First-principles data

TeO2 in P212121
functional: DFT-HSE06
theoretical Eg: 4.3 eV
expt.: TeO2 (P41212): optical gap 3.5 eV

Zn5Te4Se in I-4
functional: DFT-HSE06
theoretical Eg: 2.2 eV

calcite-type ZnCO3
functional: DD-RSH-CAM with spin-orbit coupling
theoretical Eg: 8.2 eV

Y2Ge3O9 in P63/m, hexagonal
functional: DFT-HSE06
theoretical Eg: 5.4 eV